Simulation summary

Within LDA, a freestanding sheet of GeSb2Se2Te2 (+2.25% uniaxial strain along a shortest lattice vector) is found to have a strain energy Es of 2.662 meV per atom and a 2D uniaxial stress σ (positive in tension) of 1.893 N/m.

Within PET-MAD-S 1.6 (machine-learned potential), Pt2CuAl in P4/mmm (+1% biaxial strain in the (100) plane, other dimensions held) is found to have a strain energy Es of 3.578 meV per atom and an avg. in-plane stress (+ = tension) of 4.050 GPa.